Calculated properties

Task: estimate the HSE06 result for Be on C's site next to N on C's site in C (Fd-3m) (charge +1, spin 1, about C3v symmetry, nucleus: C with 4 C at 1.54 Å, 3.8 Å from the atom with the most spin, mean of 6 alike).
Answer: isotropic ¹³C hyperfine coupling constant 1.06 MHz, ¹³C anisotropic hyperfine parameter b (A∥ = a + 2b) 0.82 MHz, local spin population from Voronoi analysis 0.009 electrons, s-projected spin magnetization within the atom's PAW sphere 0.001 electrons and integrated p spin density inside the atomic PAW sphere 0.007 electrons

Q: What does r2SCAN on HSE06 geometries give for Ag incorporated on the Si sublattice (AgSi) in 4H-silicon carbide (P63mc, hexagonal) (4H polytype, charge +1, spin 1, on the hexagonal site of Si, about C1 symmetry, nucleus: C with 3 Si at 1.85 to 1.86 Å and 1 Ag at 2.15 Å, with the most spin, mean of 2 alike) (remark: in a test radical the isotropic part was over 25% off the all-electron value)?
A: The isotropic ¹³C hyperfine coupling constant is 35.4 MHz and the ¹³C anisotropic hyperfine parameter b (A∥ = a + 2b) is 20.4 MHz.